DFT results

bare Mo(110), reaction OctSH → C8H17S* + H* (by S-H scission; OctSH = 1-octanethiol), 1.54 nm² cell; RPBE//r2SCAN+rVV10 (remark: not checked against measurements); reaction energy from the separated reactants to the adsorbed products: -1.89 eV
Ru(0001) (clean surface), reaction [C3H9OSi]* + Hf(NMe2)4 → NMe2* + [C3H9OSi]Hf(NMe2)3* (Hf(NMe2)4 = tetrakis(dimethylamido)hafnium) at a full inhibitor layer of methoxytrimethylsilane (bound by SiMe3(OMe) → SiC4H11O* + ½ H2; 2.5 per nm²), 1.57 nm² cell; r2SCAN+rVV10 (remark: not checked against measurements); reaction energy from the separated reactants to the adsorbed products: 0.21 eV
clean Ge(001)-(2×1) apart from the reaction site, reaction BCl2* → BCl* + Cl* (decomposition of an adsorbed fragment; the group's Cl moves to a surface Ge atom that is two bonds from its site, and its B atom bonds to a surface Ge atom that is two bonds from its site) at the two atoms of one dimer (Ge-BCl2 and Ge-Cl), 2.56 nm² cell; RPBE//r2SCAN+rVV10 (remark: not checked against measurements); energy change of the reaction: 0.81 eV; best-site reaction energy to the product, among the sites sampled: 0.58 eV
W(110) (clean surface), reaction [CH3O3S]* + HfCl4 → Cl* + [CH3O3S]HfCl3* at a full inhibitor layer of methanesulfonic acid (bound by MeSO3H → CH3SO3* + ½ H2; 6.1 per nm²), less one molecule per cell,, 1.48 nm² cell; r2SCAN+rVV10 (remark: not checked against measurements); reaction energy from the separated reactants to the adsorbed products: -0.61 eV
amorphous SiO2 with 4.1 OH per nm², reaction O-H* + Si(nBu)(OH)3 → O-Si(nBu)(OH)2* + H2O (Si(nBu)(OH)3 = butyltrihydroxysilane), 1.45 nm² cell; ωB97M-V//r2SCAN+rVV10 (remark: not checked against measurements; one patch of a glass that a learned potential made; the slab has a lower form); reaction energy from the separated reactants to the adsorbed products: -1.46 eV; overall reaction energy, separated reactants to separated products: -0.89 eV; overall reaction energy, separated reactants to separated products (annealed surface): -1.03 eV; ΔE_des (gaseous product): 0.57 eV
a-HfO2 with an OH site density of 6.7 sites/nm², reaction [C2H5O]* + HfCl4 → Cl* + [C2H5O]HfCl3 at a full inhibitor layer of ethanol (bound by EtOH + OH* → C2H5O* + H2O; 5.9 per nm²), 1.19 nm² cell; r2SCAN+rVV10 (remark: not checked against measurements; one patch of a glass that a learned potential made); overall reaction energy, separated reactants to separated products: -0.29 eV
a-Al2O3 with an OH site density of 7.2 sites/nm², reaction [C3H4F3S]* + MoO2Cl2 → Cl* + [C3H4F3S]MoO2Cl at a full inhibitor layer of CF3C2H4SH (bound by CF3C2H4SH + OH* → C3H4SF3* + H2O; 2.7 per nm²), less one molecule per cell,, 1.11 nm² cell; optB88-vdW//r2SCAN+rVV10 (remark: not checked against measurements; one patch of a glass that a learned potential made; other bonds change too; the slab has a lower form); overall reaction energy, separated reactants to separated products: 0.04 eV
Langmuir–Hinshelwood step AlCl(a) + H(a) → Al(a) + HCl(a) on the (111) face of Rh; optB88-vdW//rev-vdW-DF2 (remark: this method puts whole depositions too far uphill); surface reaction energy ΔE, each adsorbate in its own cell: 2.03 eV